Compound & Space group & System & Theory & Remark & Result \\
\hline
TaCl$_{3}$Br & No. 12 & - & M06-SX & - & calculated E$_{gap}$ 2.43 eV \\
Sc$_{4}$RuNi$_{2}$Zn & No. 166 & - & MACE-MPA-0 (machine-learned potential) & without LO-TO splitting & highest optical phonon frequency at Γ 232 cm-1 \\
TaW3C2N2 & Cm & +0.8% uniaxial strain along [001] & r²SCAN & - & unit-cell parameter a 7.582 Å; cell length b 2.914 Å; c 7.677 Å; mass per unit volume 15.47 g/cm^3; mean distance to the closest neighbouring atom 2.192 Å; shortest bond length from C to its first coordination sphere 2.187 Å \\
Zr$_{5}$Au$_{3}$ & No. 123 & - & LDA & - & density of states within about 0.2 eV of the Fermi energy 0.729 states/eV per atom \\
VMnFeGa & No. 93 & - & SevenNet-0 (machine-learned potential) & - & incompressibility 179 GPa \\
Nb$_{2}$GeSTe & No. 156 & - & r²SCAN+D3(BJ) & - & V/N 21.4 Å³/atom \\
InGaSTe & No. 46 & - & r²SCAN & doubtful & shortest bond length from Ga to its first coordination sphere 3.153 Å; largest Ga–ligand distance in the first coordination shell 3.520 Å \\
delafossite ScCuO$_{2}$ & No. 166 & (0001) in-plane biaxial strain of +3% & r²SCAN-L & - & strain energy 14.19 meV/atom; mean in-plane stress σ$_{∥}$ (positive = tensile) 6.447 GPa \\
BaSrMgH6 & P3m1 & - & HSEsol & - & calculated E$_{gap}$ 3.66 eV \\
Ga$_{4}$BP$_{4}$Sb & No. 160 & - & MACE-MPA-0 (machine-learned potential) & - & lowest ω$_{opt}$(Γ) (< 0 if imaginary) 39.72 cm-1 \\
Li2Ti7Nb6O30 & P3 & -4.5% uniaxial strain along [1-100] & PET-OMat-S+D3(BJ) (machine-learned potential) & - & V/N 11.7 Å³/atom \\
TaIr$_{2}$ & No. 227 & - & GGA-PBEsol & - & lowest ω$_{opt}$(Γ) (< 0 if imaginary) -109.6 cm-1 \\
MnNi4Ge6 & I-42m & - & GAM & doubtful: it relaxed to a cell whose proportions differ from the given one's by over 8% & net spin moment 0.40 μ_B/atom \\
Hf2NbVN4 & P-1 & P-1 order with 80% unlike pairs & HSE06 & - & calculated E$_{gap}$ 0.00 eV \\
Cs$_{3}$FeO$_{4}$ & No. 139 & - & MACE-MPA-0 (machine-learned potential) & - & lowest ω$_{opt}$(Γ) (< 0 if imaginary) -96.21 cm-1 \\
Zr$_{6}$Ge$_{2}$N & No. 162 & +2% (11$\bar{2}$0) biaxial strain, out-of-plane dimension fixed & GGA-PBEsol & - & density of states within about 0.2 eV of the Fermi energy 0.899 states/eV per atom; strain energy 11.38 meV/atom; mean in-plane stress σ$_{∥}$ (positive = tensile) 4.372 GPa \\
Ni$_{5}$Li$_{2}$Sn & No. 139 & - & SevenNet-0 (machine-learned potential) & doubtful: it relaxed to a cell whose proportions differ from the given one's by over 8% & incompressibility 138 GPa \\
Ta$_{3}$Cr$_{4}$ & No. 139 & same cell size and shape as Ta$_{3}$Nb$_{4}$ & r²SCAN & doubtful & C44 28.34 GPa; Poisson's ratio (Hill) -0.084; polycrystalline longitudinal elastic wave velocity v$_{l}$ 2.378 km/s; aggregate shear-wave velocity V$_{S}$ 1.745 km/s; Debye characteristic temperature from elastic data 213.5 K \\
Sc$_{4}$N$_{2}$Se$_{3}$ & No. 12 & - & BEEF-vdW & - & V/N 19.6 Å³/atom \\
OsO$_{4}$ & No. 121 & at a pressure of 4 GPa & HSE06+D3 & - & calculated direct gap E$_{g}$,dir 4.539 eV; hole effective mass (harmonic mean over directions) 3.319 m_0 \\
NbWPt$_{2}$Te$_{8}$ & No. 25 & - & OFR2 & doubtful: it includes the strain energy of another functional's geometry & formation energy -0.20 eV/atom \\
FeIr$_{4}$In$_{3}$ & No. 123 & (001) in-plane biaxial strain of -2.4% & GGA-PBEsol & - & strain along the (001) plane normal 3.445 % \\
Si3Ru2C2N3 & R3m & at 16 GPa & GGA-PBEsol & - & unit-cell parameter a 2.752 Å; c 38.39 Å; mass per unit volume 6.974 g/cm^3; mean distance to the closest neighbouring atom 1.934 Å; mean distance d$_{avg}$ of the 6 nearest atoms from the Ru site 2.227 Å \\
TaNb2WC4 & R3m & R3m order with 20% unlike pairs & GGA-PBEsol & - & V/N 10.8 Å³/atom \\
Nb$_{2}$W$_{2}$CN$_{2}$ & No. 44 & - & WC & - & density of states within about 0.2 eV of the Fermi energy 0.360 states/eV per atom \\
Ta$_{2}$Co$_{5}$NiAl$_{4}$ & No. 139 & - & r²SCAN & - & density of states within about 0.4 eV of the Fermi energy 0.529 states/eV per atom; Hill-averaged shear modulus G$_{H}$ 116.1 GPa; E$_{VRH}$ 293.9 GPa; C11 351.8 GPa; C12 129.6 GPa; C13 146.1 GPa \\
Hf$_{5}$Mn$_{4}$Co & No. 123 & - & HSE06 & doubtful: it relaxed to a cell whose proportions differ from the given one's by over 8% & net spin moment 0.81 μ_B/atom \\
Ba2Mg4CoPt & Pm & - & HSE06 & - & calculated E$_{gap}$ 0.00 eV \\
Co$_{2}$Pt$_{5}$Ir$_{3}$Si$_{5}$ & No. 160 & same cell size and shape as Co$_{2}$Pt$_{5}$Ni$_{3}$Si$_{5}$ & r²SCAN & - & density of states within about 0.4 eV of the Fermi energy 0.695 states/eV per atom \\
MgNbFe$_{2}$ & No. 225 & - & GGA-PBEsol & - & density of states within about 0.2 eV of the Fermi energy 1.024 states/eV per atom; mean Fermi speed 2.327 10⁵ m/s; spin polarization around the Fermi energy -60.73 %; maximum site-projected spin moment 0.466 μ_B \\
Nb$_{2}$WMo$_{4}$ & No. 42 & - & v2-sregTM & - & density of states within about 0.2 eV of the Fermi energy 0.553 states/eV per atom \\
hexagonal Mn3Ge & P63/mmc & +1.5% uniaxial strain along [0001] & r²SCAN & - & average strain perpendicular to the loading direction -0.264 % \\